* V3W (Fm-3m): r2SCAN meta-GGA interband ε2 (0.5 eV) 128, interband ε2 (0.75 eV) 74, interband ε2 (1 eV) 27, interband ε2 (1.25 eV) 20, interband ε2 (1.5 eV) 22, interband ε2 (2 eV) 24
* ScPd4Zn3 (R-3m): r2SCAN meta-GGA interband ε2 (0.5 eV) 58, interband ε2 (0.75 eV) 23, interband ε2 (1 eV) 14, interband ε2 (1.25 eV) 11, interband ε2 (1.5 eV) 12, interband ε2 (2 eV) 14